First-principles data

HSE06 gives a thin (110)-oriented layer of Cr3 W1 (about 8 Å thick, with Mo for the outermost Cr) a calculated energy band gap of 0.00 eV.